GGA-PBE predicts that TiKH3 in Pm-3m, No. 221 (remark: not the ground state) has a formation energy of -0.07 eV per atom.
DFT-LDA gives Pt3Fe3TaSc in P-4m2, No. 115 (remark: doubtful: it includes the strain energy of another functional's geometry) a formation energy of -0.53 eV per atom.
r²SCAN predicts that Zn2BaPAs in P4mm, No. 99 has a formation energy of -0.71 eV per atom.
MACE-MPA-0 (machine-learned potential) gives TiHf3N4 in R-3m, No. 166 a formation energy of -1.80 eV per atom.
revTPSS gives NbSiO4 in P2, No. 3 (remark: doubtful: it includes the strain energy of another functional's geometry) a formation energy of -2.31 eV per atom.
PBE+U gives AlCoLiF6 in P-31c, No. 163 a formation energy of -3.23 eV per atom.
PET-OMat-S (machine-learned potential) predicts that Al2InBP4 in P3m1, No. 156 has a formation energy of -0.21 eV per atom.
GGA-PBEsol gives Cr2VO6 in P42/mnm, No. 136 a formation energy of -2.17 eV per atom.